Calculated properties

Task: estimate the ωB97X-D3(BJ) result for gaseous Si(allyl)Cl3⁻ (doublet, anion of: (allyl)trichlorosilane).
Answer: smallest Cl-Si-allyl angle 88 degrees and largest Cl-Si-allyl angle 128 degrees